Computed values

Sm3Mg2Al (P4/mmm), (103) surface by r2SCAN meta-GGA => work function φ 3.57 eV
GaTi2N (P6_3/mmc, no. 194) by r²SCAN+DMFT at 600 K with a fixed double counting, paramagnetic => DMFT-calculated electronic gap of the paramagnet 0.0 eV, effective mass enhancement from dynamical mean-field theory 1.20, Sommerfeld parameter γ per f.u. in dynamical mean-field theory (DMFT) 4.7 mJ/(mol K²), maximum instantaneous local moment along a single axis (DMFT) 1.53 μ_B, maximum persistent local moment μ_loc (one Cartesian component, paramagnetic DMFT) 0.10 μ_B